Simulation summary

α-cristobalite SiO2(101) with 4.9 single silanols per nm², band of the O-H stretch of weakly hydrogen-bonded OH bonded to Si (the lower in wavenumber of 2 such; 4 modes per cell) at the reacting site before the step O-H* + RuCpEt(CO)2 → O-Ru(C5H5)(CO)2* + C2H6, 1.6 nm² cell by rev-vdW-DF2 (remark: such values missed their lab check in r2SCAN+rVV10) => intensity-weighted band centre (harmonic) 3538 cm⁻¹